Computed values

ordered ZnS₀.₆Te₀.₄ (space group R3m), substitutional phosphorus on the sulfur site (site 3 of 3), 1/12 substitution / HSE06 (remark: doubtful) / net spin moment of the cell: 0.000 μB / largest spin moment on one atom: 0.000 μB
CdHg₂ZnS₄ (space group I4̄2m), substitutional antimony on the sulfur site, 1/16 substitution / LDA (remark: doubtful) / net spin moment of the cell: 0.000 μB / largest spin moment on one atom: 0.000 μB
LiCaSb (space group Pnma), Cd substituting for Li, 1 in 8 / vdW-DF (remark: doubtful) / net spin moment of the cell: 0.214 μB / largest spin moment on one atom: 0.033 μB
PbZrO₃ (space group Imma), substitutional gallium on the lead site, 1/8 substitution / r2SCAN+rVV10 / net spin moment of the cell: 1 μB